DFT results

When nickel at the magnesium position in periclase (magnesium oxide) (charge +1, spin 1/2, about D4h symmetry, nucleus: Mg with 6 O at 2.07 to 2.31 Å, 4.25 Å from the atom with the most spin, mean of 4 alike) is calculated with DD-PBE0 on HSE06 geometries, the ²⁵Mg NQCC is 6.88 MHz and the ∫(ρ↑ − ρ↓) dV over the atom's Voronoi cell is 0.000 electrons.

When the magnesium–calcium complex (Mg_Al–Ca_Al) in wurtzite aluminum nitride (No. 186) (charge +1, spin 3/2, about Cs symmetry, nucleus: Mg with 4 N at 1.98 to 2.11 Å, part of the defect, 2.11 Å from the atom with the most spin) is calculated with r²SCAN on HSE06 geometries (remark: a state with opposed spins is lower; the ground state is unsure), the ²⁵Mg NQCC is 13.9 MHz and the ∫(ρ↑ − ρ↓) dV over the atom's Voronoi cell is 0.006 electrons.